## Ca<sub>2</sub>Pd<sub>3</sub>AgSn<sub>4</sub> (P-4m2), 119Sn Mössbauer spectrum
r²SCAN results
average isomer shift relative to CaSnO<sub>3</sub> or SnO<sub>2</sub>: 1.83 mm/s

## Rh<sub>6</sub>Sn<sub>5</sub>B<sub>2</sub> (P-62m), 119Sn Mössbauer spectrum
r²SCAN results
average isomer shift relative to CaSnO<sub>3</sub> or SnO<sub>2</sub>: 1.79 mm/s

## CoNiSn6 (C2/m), 119Sn Mössbauer spectrum
r²SCAN results
average isomer shift relative to CaSnO<sub>3</sub> or SnO<sub>2</sub>: 2.13 mm/s

## La<sub>2</sub>AgSn<sub>2</sub> (C2/m), 119Sn Mössbauer spectrum
r²SCAN results
average isomer shift relative to CaSnO<sub>3</sub> or SnO<sub>2</sub>: 1.86 mm/s

## Sn4Bi (P21/c), 119Sn Mössbauer spectrum
r2SCAN+rVV10 results
average isomer shift relative to CaSnO<sub>3</sub> or SnO<sub>2</sub>: 2.71 mm/s

## Sn<sub>2</sub>O<sub>3</sub> (C2/m), 119Sn Mössbauer spectrum
r2SCAN+rVV10 results
average isomer shift relative to CaSnO<sub>3</sub> or SnO<sub>2</sub>: 1.50 mm/s

## YSn<sub>4</sub> (Imma), 119Sn Mössbauer spectrum
r²SCAN results
average isomer shift relative to CaSnO<sub>3</sub> or SnO<sub>2</sub>: 2.47 mm/s

## Sn<sub>5</sub>As<sub>4</sub>Se (C2/m), 119Sn Mössbauer spectrum
r²SCAN results
average isomer shift relative to CaSnO<sub>3</sub> or SnO<sub>2</sub>: 2.73 mm/s

## ZrV<sub>6</sub>Sn<sub>6</sub> (P6/mmm), 119Sn Mössbauer spectrum
r²SCAN results
average isomer shift relative to CaSnO<sub>3</sub> or SnO<sub>2</sub>: 1.77 mm/s

## Sr<sub>2</sub>Zn<sub>3</sub>Sn<sub>5</sub> (Ibam), 119Sn Mössbauer spectrum
r²SCAN results
average isomer shift relative to CaSnO<sub>3</sub> or SnO<sub>2</sub>: 2.22 mm/s

## La<sub>2</sub>CuSn<sub>3</sub> (Fmmm), 119Sn Mössbauer spectrum
r²SCAN results
average isomer shift relative to CaSnO<sub>3</sub> or SnO<sub>2</sub>: 1.80 mm/s

## MgPd<sub>4</sub>Sn<sub>3</sub> (I4/mmm), 119Sn Mössbauer spectrum
r²SCAN results
average isomer shift relative to CaSnO<sub>3</sub> or SnO<sub>2</sub>: 1.85 mm/s

## Y6Co2Sn (Immm), 119Sn Mössbauer spectrum
r²SCAN results
average isomer shift relative to CaSnO<sub>3</sub> or SnO<sub>2</sub>: 1.77 mm/s

## SrMgSn (P-62m), 119Sn Mössbauer spectrum
r²SCAN results
average isomer shift relative to CaSnO<sub>3</sub> or SnO<sub>2</sub>: 1.84 mm/s

## Ir<sub>7</sub>Sn<sub>4</sub>B<sub>3</sub> (P6<sub>3</sub>/m), 119Sn Mössbauer spectrum
r²SCAN results
average isomer shift relative to CaSnO<sub>3</sub> or SnO<sub>2</sub>: 1.61 mm/s

## LaPtAuSn<sub>2</sub> (P4/nmm), 119Sn Mössbauer spectrum
r²SCAN results
average isomer shift relative to CaSnO<sub>3</sub> or SnO<sub>2</sub>: 1.65 mm/s

## AgInSn<sub>2</sub> (R3m), 119Sn Mössbauer spectrum
r²SCAN results
average isomer shift relative to CaSnO<sub>3</sub> or SnO<sub>2</sub>: 2.55 mm/s

## Ba<sub>4</sub>Sn<sub>3</sub>MoO<sub>12</sub> (I4/mmm), 119Sn Mössbauer spectrum
r²SCAN results
average isomer shift relative to CaSnO<sub>3</sub> or SnO<sub>2</sub>: 0.04 mm/s

## Sr2MnPt3Sn4 (P-4m2), 119Sn Mössbauer spectrum
r²SCAN results
average isomer shift relative to CaSnO<sub>3</sub> or SnO<sub>2</sub>: 1.71 mm/s

## Sr<sub>4</sub>InSn<sub>3</sub> (Pmm2), 119Sn Mössbauer spectrum
r²SCAN results
average isomer shift relative to CaSnO<sub>3</sub> or SnO<sub>2</sub>: 1.96 mm/s

## Sn<sub>3</sub>Sb<sub>2</sub>Se<sub>6</sub> (P-3), 119Sn Mössbauer spectrum
r2SCAN+rVV10 results
average isomer shift relative to CaSnO<sub>3</sub> or SnO<sub>2</sub>: 3.77 mm/s

## La2Ag3Sn6 (Cmcm), 119Sn Mössbauer spectrum
r²SCAN results
average isomer shift relative to CaSnO<sub>3</sub> or SnO<sub>2</sub>: 2.07 mm/s

## Sr<sub>3</sub>Zn<sub>4</sub>Sn<sub>4</sub> (Immm), 119Sn Mössbauer spectrum
r²SCAN results
average isomer shift relative to CaSnO<sub>3</sub> or SnO<sub>2</sub>: 1.81 mm/s

## KAuSn<sub>3</sub> (I4mm), 119Sn Mössbauer spectrum
r²SCAN results
average isomer shift relative to CaSnO<sub>3</sub> or SnO<sub>2</sub>: 2.37 mm/s

## La<sub>21</sub>Cr<sub>8</sub>Sn<sub>7</sub>C<sub>12</sub> (R3m), 119Sn Mössbauer spectrum
r²SCAN results
average isomer shift relative to CaSnO<sub>3</sub> or SnO<sub>2</sub>: 1.86 mm/s

## Na<sub>9</sub>Sn<sub>4</sub> (P6<sub>3</sub>/mmc), 119Sn Mössbauer spectrum
r²SCAN results
average isomer shift relative to CaSnO<sub>3</sub> or SnO<sub>2</sub>: 2.14 mm/s

## K<sub>3</sub>CuSn<sub>4</sub> (Pmmn), 119Sn Mössbauer spectrum
r²SCAN results
average isomer shift relative to CaSnO<sub>3</sub> or SnO<sub>2</sub>: 2.29 mm/s

## C<sub>8</sub>H<sub>14</sub>Cl<sub>4</sub>O<sub>5</sub>Sn<sub>2</sub> (P-1), 119Sn Mössbauer spectrum
r2SCAN+rVV10 results
average isomer shift relative to CaSnO<sub>3</sub> or SnO<sub>2</sub>: 1.31 mm/s

## Mg<sub>2</sub>Pd<sub>4</sub>Sn<sub>3</sub> (C2/m), 119Sn Mössbauer spectrum
r²SCAN results
average isomer shift relative to CaSnO<sub>3</sub> or SnO<sub>2</sub>: 1.67 mm/s

## YNi<sub>2</sub>Sn<sub>3</sub> (I4/mmm), 119Sn Mössbauer spectrum
r²SCAN results
average isomer shift relative to CaSnO<sub>3</sub> or SnO<sub>2</sub>: 1.80 mm/s

## Gd<sub>8</sub>Sn<sub>3</sub>O<sub>8</sub> (C2/m), 119Sn Mössbauer spectrum
r²SCAN results
average isomer shift relative to CaSnO<sub>3</sub> or SnO<sub>2</sub>: 2.07 mm/s

## Fe<sub>7</sub>Sn<sub>8</sub> (P2/m), 119Sn Mössbauer spectrum
r²SCAN results
average isomer shift relative to CaSnO<sub>3</sub> or SnO<sub>2</sub>: 1.95 mm/s